InAsO4·H2O in P-1; the Bethe-Salpeter equation (on r2SCAN's bands); total oscillator strength f_tot of the first bright exciton: 0.14 per nm³; oscillator strength f of the lowest-energy bright exciton, maximized over light polarization: 0.4 per nm³; BSE-calculated electron–hole binding energy of the lowest-lying spin-singlet exciton: 0.547 eV; energy of the first bright exciton relative to the lowest singlet exciton: 0.000 meV